Calculated properties

- fluorinated MgO(111), with 13.1 bridging F per nm², recoil ejection of MgF3 from the surface, kick along the outward normal to the group MgF3 as a whole with ligands that it shared with its neighbours, which has 3 Mg-O and 6 F-Mg bonds to the surface and whose Mg lies 0.96 Å below the highest atom, 0.91 nm² cell at 0 K, one trajectory after a recoil of 19.11 eV: r2SCAN molecular dynamics maximum restoring force on MgF3 7.60 eV/Å, upward displacement of the MgF3 at maximum restoring force 0.690 Å, emission angle θ with respect to the surface normal as the MgF3 comes clear 0 deg, in-plane translational energy of MgF3 on leaving the surface 0.00 eV, ro-vibrational KE of MgF3 upon detachment from the surface 2.25 eV, slab kinetic energy as MgF3 clears the surface 0.53 eV